DFT results

Ga on Si's site near the interface of amorphous SiO2 on amorphous InGaZnO4, 1.9 Å into the amorphous SiO2 from interface 1, at a site bonded to 4 O, Fermi level at the VBM of amorphous InGaZnO4, against α-Ga and Si
functional: HSE06
remark: one site in one model; a hybrid's energy for a metal is a doubtful reference; not checked against measurements
E^f (q = 0): 5.60 eV
E^f (q = -1): 7.17 eV

V_O near the a-Al2O3/1L-MoS2 interface, 3.7 Å from interface 1 on the amorphous Al2O3 side, site bound to 3 Al, Fermi energy at the valence band edge of the MoS2 monolayer, chemical potential from molecular O2
functional: HSE06+D3(BJ)
remark: one site in one model; includes a wider rearrangement of the stack; the defect moves or rebonds away from this site; not converged with the cell's size; a lower structure may be missing; not checked against measurements
E^f (q = +2): 0.54 eV

SiH2Cl adsorbed on Si-terminated TaSi2(10-12) precovered with 3.9 N(CH3)2 per nm², 1.53 nm² cell
functional: r²SCAN+rVV10//rev-vdW-DF2
remark: the same calculation in rev-vdW-DF2 missed its lab check on clean surfaces; the layer rearranges into a higher form than its reference, and a lower one may exist
E_form (ref. SiH4(g), HCl(g), H2(g)): -1.22 eV
shift in adsorption energy vs. the clean surface (positive if weaker): 0.65 eV

Hf(CH3O)(CH3) adsorbed on the Si-terminated HfSi(210) surface (b < c < a)
functional: r²SCAN+rVV10//rev-vdW-DF2
remark: the same calculation in rev-vdW-DF2 missed its lab check
formation energy taking Hf(s), CH4(g), H2O(g) and H2(g) as the reference states: -0.47 eV

Ir(100) with adsorbed CCCHCHCC
functional: RPBE//rev-vdW-DF2
remark: the same calculation in rev-vdW-DF2 missed its lab check
E_f (vs. CH4(g), H2(g)): 7.86 eV

adsorbed cyclo[CH(SiCl)CHCHCHCH] on ScSi(010) with Sc/Si termination (lattice axes ordered c < a < b)
functional: RPBE//rev-vdW-DF2
remark: the same calculation in rev-vdW-DF2 missed its lab check; some starts fell apart, so it may be short-lived
formation energy with HCl(g), SiH4(g), CH4(g) and H2(g) as reference species: 5.84 eV

interstitial-type H defect near the boundary of non-crystalline HfO2 on non-crystalline In2O3, within amorphous In2O3, 3.2 Å off interface 1, attached to 1 O in charge state q = +1, to 1 In in charge state q = -1, electron chemical potential at the VBM of a-In2O3, H2 molecules as reference
functional: HSE06
remark: one site in one model; not checked against measurements
E^f (q = +1): -3.34 eV

Hf-on-Ga substitutional defect near the amorphous HfO2/amorphous InGa3Zn2O8 heterointerface, 3.8 Å into the amorphous InGa3Zn2O8 from interface 1, at a site bonded to 5 O, Fermi level at the VBM of amorphous InGa3Zn2O8, against hcp Hf and α-Ga
functional: r²SCAN
remark: one site in one model; not checked against measurements
E^f (q = +1): -6.47 eV

COOH(ads) on Rh(111) with an initial EtCp coverage of 1.9 per nm², simulation cell of 1.57 nm² in the surface plane
functional: RPBE//rev-vdW-DF2
remark: the same calculation in rev-vdW-DF2 missed its lab check on clean surfaces
E_form (ref. H2O(g), CH4(g), H2(g)): 2.04 eV

Ta((CH3)3CN)(HN(CH3)2)(NH) adsorbed on N-terminated ε-TaN(10-11)
functional: RPBE//rev-vdW-DF2
remark: the same calculation in rev-vdW-DF2 missed its lab check
formation energy taking Ta(s), CH4(g), NH3(g) and H2(g) as the reference states: 3.28 eV

SiHI2 adsorbate on delta-Ni2Si(100) indexed with b < a < c, Ni termination, precovered with Si at 15.3 nm⁻², simulation cell of 1.05 nm² in the surface plane
functional: RPBE//rev-vdW-DF2
remark: the same calculation in rev-vdW-DF2 missed its lab check on clean surfaces
E_form (ref. HI(g), SiH4(g), H2(g)): -1.41 eV

interstitial-type Ga defect near the boundary of non-crystalline Al2O3 on non-crystalline InGa3Zn2O8, 1.8 Å into the amorphous InGa3Zn2O8 from interface 1, bonded to 4 O at charge +3, bonded to 3 O + 1 Zn at charge +1, Fermi level at the VBM of amorphous InGa3Zn2O8, against α-Ga
functional: HSE06
remark: one site in one model; not converged with the cell's size; a hybrid's energy for a metal is a doubtful reference; not checked against measurements
E^f (q = +2): -4.83 eV

dmap adsorbed on Al-terminated Ni2Al3(10-11), dmap: 1-dimethylamino-2-propoxide
functional: RPBE//rev-vdW-DF2
remark: the same calculation in rev-vdW-DF2 missed its lab check
formation energy with CH4(g), H2O(g), NH3(g) and H2(g) as reference species: 4.23 eV

near-interface H interstitial in SiO2/Si(001), in a-SiO2, 0.4 Å from interface 1, bonded to 1 O when q = +1 and to 1 Si when q = -1, EF − E_VBM(Si) = 0, H2 molecular reference
functional: r²SCAN
remark: one site in one model; not checked against measurements
E^f (q = +1): 0.90 eV
E^f (q = -1): 1.92 eV

interstitial oxygen near the interface of SiO2 on Si3N4, 5.8 Å into the amorphous SiO2 from interface 1, bonded to 1 O + 1 Si at charge 0, bonded to 2 Si at charge -2, Fermi level at the VBM of amorphous Si3N4, against O2 molecules
functional: HSE06
remark: one site in one model; the defect moves or rebonds away from this site; its depth differs with its charge; not checked against measurements
E^f (q = -2): 2.57 eV

Ga vacancy near the SiO2 interface on both polar faces of Al0.25Ga0.75N, 5.8 Å into the Al0.25Ga0.75N from interface 1, the metal face, (0001), of Al0.25Ga0.75N against SiO2, at a site bonded to 4 N, Fermi level at the VBM of Al0.25Ga0.75N, against α-Ga
functional: HSE06
remark: one site in one model; a hybrid's energy for a metal is a doubtful reference; not checked against measurements
E^f (q = 0): 7.76 eV
E^f (q = -1): 9.27 eV